DFT results

Task: estimate the r2SCAN+SOC result for tetragonal Zr2Ag3 in P4/nmm, tetragonal.
Answer: volume 19.3 Å³/atom

Task: estimate the rMS-RPBEl result for Nb3AuN in Pm-3m.
Answer: volume 15.2 Å³/atom